According to SCAN, the (11-20) face of delafossite AgRhO2 (R-3m) (6.2 Å film) has a calculated direct gap Eg,dir of 0.531 eV.
According to r2SCAN meta-GGA, Zn substituting for Al (site 2 of 3) in Ru8CuAl7 (I4/mmm) (1 in 14) has a density of electronic states g(E) within roughly 0.4 eV on either side of the Fermi level of 0.819 states/eV per atom.
According to PBE+D3, the (11-20) surface of In3P2As (P3m1) (8.3 Å film) has an ionization potential of 5.09 eV.
At the r2SCAN meta-GGA level, the (11-20) surface of GaAlAsSb (P3m1) (8.4 Å film) (remark: doubtful: it includes the strain energy of another functional's geometry) shows a surface energy of 0.51 J/m2.